DFT results

## 2Ha-tantalum(IV) selenide, +1.2% uniaxial strain along [1-100]
rVV10 results
density of states within about 0.2 eV of the Fermi energy: 0.871 states/eV per atom
strain energy per atom: 1.272 meV per atom
uniaxial normal stress (compression negative): 1.487 GPa